Simulation summary

In5Al4P9 in I-4m2, tetragonal, bands: hse06, direction: slowest, kelvin: 300, field: 100, length: 50 / ensemble Monte Carlo (on r2SCAN's valleys corrected by HSE06) (remark: with couplings borrowed from higher states) / peak electron drift velocity along the slowest direction: 0.98 10⁷ cm/s / field E at which electron v_d reaches 90% of v_peak (slowest direction): 74 kV/cm / drop in electron drift velocity from the peak-velocity field to twice that field, along the slowest direction: 15 % / slowest-direction electron drift speed at a field strength of 100 kV/cm: 0.96 10⁷ cm/s / mean electron energy ⟨ε⟩ at an electric field of 100 kV/cm in the slowest direction: 0.12 eV / mean electron drift velocity over the first 50 nm traveled with 100 kV/cm applied along the slowest transport direction: 0.96 10⁷ cm/s